| formula | symmetry | theory | result |
|---|---|---|---|
| Cu5MoO4 (copper molybdenum oxide) | P2_1/c | r²SCAN | calculated density 6.61 g/cc; signed distance to the hull of all other phases (positive above) 42 meV per atom; cohesive energy 4.59 eV atom⁻¹; DOS at the Fermi level 0.11 per eV per atom |
| Nb3V2Te4 | P2/m | r²SCAN | calculated density 5.26 g/cc; signed distance to the hull of all other phases (positive above) 78 meV per atom; cohesive energy 4.64 eV atom⁻¹; DOS at the Fermi level 0.28 per eV per atom |
| Cu2AgAsO4 | P-42c | r2SCAN+rVV10 | calculated density 6.24 g/cc; signed distance to the hull of all other phases (positive above) 150 meV per atom; cohesive energy 4.00 eV atom⁻¹; DOS at the Fermi level 0.09 per eV per atom |
| Sr2ZnI6 (strontium zinc iodide) | C2/m | r²SCAN | calculated density 4.14 g/cc; signed distance to the hull of all other phases (positive above) 43 meV per atom; cohesive energy 2.90 eV atom⁻¹ |
| Hf3O4H4 | P21/m | r²SCAN | calculated density 10.28 g/cc; signed distance to the hull of all other phases (positive above) 15 meV per atom; cohesive energy 5.84 eV atom⁻¹; DOS at the Fermi level 0.01 per eV per atom |
| CuAu5Se3 (copper gold selenide) | Pnma | r2SCAN+rVV10 | calculated density 11.13 g/cc; signed distance to the hull of all other phases (positive above) 35 meV per atom; cohesive energy 3.52 eV atom⁻¹ |
| MgMn2MoO6 (magnesium manganese molybdenum oxide) | Ibca | r2SCAN+U | calculated density 4.90 g/cc; signed distance to the hull of all other phases (positive above) 38 meV per atom |
| Si3B3P3H16 | I212121 | r²SCAN | calculated density 0.36 g/cc; signed distance to the hull of all other phases (positive above) 35 meV per atom; cohesive energy 3.30 eV atom⁻¹ |
| YCuAlP (yttrium copper aluminum phosphide) | R3m | r2SCAN+rVV10 | calculated density 4.85 g/cc; signed distance to the hull of all other phases (positive above) 270 meV per atom; cohesive energy 4.73 eV atom⁻¹; DOS at the Fermi level 0.21 per eV per atom |
| MgSiF6 | Pn-3 | r²SCAN | calculated density 2.99 g/cc; signed distance to the hull of all other phases (positive above) -57 meV per atom; cohesive energy 5.06 eV atom⁻¹ |
| NbNiSi (niobium nickel silicide) | P-62m | r²SCAN | calculated density 7.39 g/cc; cohesive energy 5.92 eV atom⁻¹; DOS at the Fermi level 0.799 per eV per atom |
| Ba3NiO5 | I4/mcm | r²SCAN | calculated density 5.97 g/cc; signed distance to the hull of all other phases (positive above) 73 meV per atom; cohesive energy 5.02 eV atom⁻¹; DOS at the Fermi level 0.38 per eV per atom |